First-principles data

Q: What does BEEF-vdW give for Sc₆CoNi in No. 47 (remark: doubtful: it includes the strain energy of another functional's geometry)?
A: The relative energy vs. I4/mmm ordering is -0.653 meV/atom.

Q: What does revTPSS give for K₄Na₂SbBi in No. 187 (-3.6% uniaxial strain parallel to [11̄00])?
A: The mean atomic volume is 38.7 Å³/atom.

Q: What does vdW-DF give for NbVBr₆ in No. 225 (under 1 GPa)?
A: The magnetic moment per atom is 0.25 μ_B/atom.

Task: estimate the HSE result for CsY₂TlTe₄ in No. 187 (under biaxial strain of -1.2% in the (0001) plane).
Answer: calculated E_gap 1.68 eV

Q: What does GGA-PBEsol give for KMg₂F₅ in No. 71?
A: The mean atomic volume is 11.6 Å³/atom.

Q: What does HSE give for CoSn in No. 14 (remark: doubtful: it includes the strain energy of another functional's geometry)?
A: The formation energy per atom is 0.41 eV atom⁻¹.
In the lab, CoSn (P6/mmm) shows a formation enthalpy of -7 kcal/mol (298 K).

Task: estimate the r²SCAN result for Hf₂TaCo₉ in No. 166.
Answer: calculated E_gap 0.00 eV

Q: What does SCAN+rVV10 give for K₂Cu in No. 191 (remark: doubtful: it includes the strain energy of another functional's geometry)?
A: The formation energy per atom is 0.53 eV atom⁻¹.